CaRh2Ge2(100) surface (No. 129) (slab thickness = 6.3 Å) was studied in HSE06, where its E_vac − EF equals 3.85 eV.

Within BLYP, RhCo3(311) surface (No. 221) (slab thickness = 5.4 Å) is found to have an E_vac − EF of 3.94 eV.

Within r2SCAN+SOC, HfZr4Zn(101) surface (No. 123) (slab thickness = 12.2 Å) is found to have an E_vac − EF of 3.36 eV.

Fe2Ge(101) surface (No. 139) (slab thickness = 11.3 Å) was studied in r2SCAN, where its E_vac − EF equals 3.82 eV.

SrLaSi4(100) surface (No. 119) (slab thickness = 8.7 Å) was studied in MS-PBEl, where its E_vac − EF equals 3.12 eV.

Within HSE06, a (001) film of Zr3Sn (about 10 Å thick, with Ge for the outermost Sn) is found to have an E_vac − EF of 3.87 eV.

ZrNb3Al2C2(11-20) surface (No. 156) (slab thickness = 7.8 Å) was studied in LDA, where its E_vac − EF equals 3.61 eV.

The (110) surface of TiNi2Cu (P4/mmm) (10.7 Å film) was studied in LDA, where its E_vac − EF equals 4.87 eV.